Crystal & Space group & Case & Functional & Remark & Hole mass (harmonic mean over directions) [m_e] \\
\hline
α-NaAlO$_2$ & - & -1% uniaxial strain along [1-100] & DFT (PBEsol) & doubtful & 1.055 \\
monoclinic Ba$_2$LaAsO$_6$ & C2/m & on the lattice of Ba2LaSbO6 & DFT (PBEsol) & doubtful & 1.593 \\